crystal; space group; case; functional; calculated minimum direct band gap [eV]
TlScF4; P4/mmm; -; GW (G0W0 from LDA); 7.357
orthorhombic Sn2GeSiO8; Cmmm; -; rSCAN; 2.126
Lu2ScAlO6; P4/mmm; on the lattice of La2ScAlO6; WC; 2.476
tetragonal Cs2PbSnBr6; P4/mmm; +3.6% uniaxial deformation along [100]; PBE0; 2.407